crystal	symmetry	case	theory	formation energy [eV]
Pt₅Pd₃	#166	neutral v(Pt) center (site 1 of 3), palladium-rich, 32 atoms/cell	MACE-MPA-0 (machine-learned potential)	1.15